Computed values

When blue gold (In2Au) is calculated with HSE06 hybrid DFT (remark: without LO-TO splitting), the highest phonon wavenumber at q = 0 (without LO–TO splitting) is 117 1/cm. We ran DFT (PBEsol) on tetragonal TiYC (#129) (remark: without LO-TO splitting) and found that its highest phonon wavenumber at q = 0 (without LO–TO splitting) is 676 1/cm.